Simulation summary

p(2×2)-reconstructed clean Si(100) with buckled dimers, one impact of a neutral 25 eV Ar atom, tilted 75° from normal incidence, impact parameter 0.90 Å relative to the outermost Si and 1.96 Å relative to Si 0.7 Å under the top, 0 K, depth referenced to the highest host atom (negative above) / r²SCAN molecular dynamics (remark: one trajectory, not a mean) / distance from the projectile to its nearest atom (at 152.1 fs): 3.85 Å